Compound  Case  Functional  Remark  Infrared intensity per cell, sum of the two in-plane polarizations [km/mol]
α-cristobalite SiO2(101) with 4.9 single silanols per nm²  band of the bend of OH bonded to Si (mixed with the Si-O stretch of OH bonded to Si; the 3rd highest in wavenumber of 3 such; 2 modes per cell) at the reacting site before the step Sn-O-H* + HfCl4 → Sn-O-HfCl3* + HCl (earlier: SnCl4 binds at O-H and loses Cl as HCl, then H2O replaces the grafted group's Cl with OH, releasing HCl (three times)), 1.6 nm² cell  GGA-PBEsol  not checked against measurements; rough, from few k-points  130